Calculated properties

NaHf$_3$Zr$_6$Al$_6$C$_{12}$Bi$_2$ [R$\bar{3}$m] by r²SCAN => net magnetization 0.0 μB/atom
Cu4TeSe5 [Pmmn] by r²SCAN => net magnetization 0.0 μB/atom
Mg2HfTi2CN4 [C2/m] by r²SCAN => net magnetization 0.0 μB/atom
TiMoGa6 [Cmmm] by r²SCAN => net magnetization 0.0 μB/atom
CuSc2GaO5 [P-6m2] by r²SCAN => net magnetization 0.0 μB/atom
CdZn$_2$O$_3$ [Cmc2$_1$] by r²SCAN => net magnetization 0.0 μB/atom
LaAcN2 [Pmm2] by r2SCAN+rVV10 => net magnetization 0.0 μB/atom
AgHf$_2$Te$_4$ [Pm] by r2SCAN+rVV10 => net magnetization 0.0 μB/atom
Na$_3$LiBi$_4$Se$_8$ [R$\bar{3}$m] by r2SCAN+rVV10 => net magnetization 0.0 μB/atom
Ca$_2$Y$_2$HfSi$_3$O$_{13}$ [P2$_1$/m] by r²SCAN => net magnetization 0.0 μB/atom
Ga$_2$AlS$_4$ [P$\bar{3}$m1] by r2SCAN+rVV10 => net magnetization 0.0 μB/atom
Co$_2$TeO$_6$ [P$\bar{3}$1m] by r2SCAN+U+rVV10 => net magnetization 0.0 μB/atom
SrN$_2$ [I4/mmm] by r2SCAN+rVV10 => net magnetization 0.0 μB/atom
BaGa$_4$O$_7$ [P6$_3$/m] by r²SCAN => net magnetization 0.0 μB/atom
HfHg [P4/nmm] by r²SCAN => net magnetization 0.0 μB/atom
Li3Sn7Te10 [P4/mmm] by r²SCAN => net magnetization 0.0 μB/atom
CsZr5N6 [P-3m1] by r2SCAN+rVV10 => net magnetization 0.0 μB/atom
Ni3IrPt2 [P3m1] by r²SCAN => net magnetization 0.0 μB/atom
RaSn$_2$O$_5$ [C2/c] by HSE => net magnetization 0.0 μB/atom
LaBP$_2$ [I$\bar{4}$2d] by HSE06+D3 => net magnetization 0.0 μB/atom
Co4Ni5Ge [Cmmm] by r²SCAN (remark: the magnetic order is undecided) => net magnetization 1.0 μB/atom
Y$_2$Be$_2$FeSi$_2$O$_{10}$ [P2$_1$/c] by HSE (remark: the magnetic order is undecided) => net magnetization 0.2 μB/atom
Bi$_{12}$MoO$_{20}$ [I23] by GGA-PBEsol => net magnetization 0.0 μB/atom
Li3Al2H9 [P63/m] by r2SCAN+rVV10 => net magnetization 0.0 μB/atom
AgHgCdTe$_3$ [C2/m] by r²SCAN => net magnetization 0.0 μB/atom
Y$_2$Th$_3$Pa$_2$Ge$_2$Si$_{11}$ [Pm] by r²SCAN => net magnetization 0.0 μB/atom
UZn14Mg6Te3O32 [#5] by HSE => net magnetization 0.0 μB/atom
CsLa$_2$CuTeSe$_3$ [Cmcm] by r2SCAN+rVV10 => net magnetization 0.0 μB/atom
KBa$_2$NbO$_4$(O$_2$) [Pnma] by r²SCAN => net magnetization 0.0 μB/atom
Dy$_4$InGa$_3$O$_{12}$ [Ia$\bar{3}$] by r²SCAN (remark: 4f moments left out) => net magnetization 0.0 μB/atom
RbNa$_9$Pt$_{14}$Cu$_5$Au [C2/m] by r²SCAN => net magnetization 0.0 μB/atom
Ti$_2$In$_2$N [R$\bar{3}$m] by r²SCAN => net magnetization 0.0 μB/atom